{"compound": "α-cristobalite SiO2(101) with 4.9 single silanols per nm²", "system": "reaction OH* + AcOH → OAc* + H2O (surface group's replacement), 1.63 nm² cell", "method": "HSE06-D3(BJ)//r2SCAN+rVV10 with a ωB97M-V cluster correction", "remark": "not checked against measurements", "reactant adsorption energy (negative if bound) [eV]": -0.94, "reaction energy after byproduct desorption, relative to the separated reactants [eV]": -0.05, "reaction energy ΔEr before product desorption, referenced to the separated reactants [eV]": -0.51, "energy required to desorb the gaseous product [eV]": 0.46}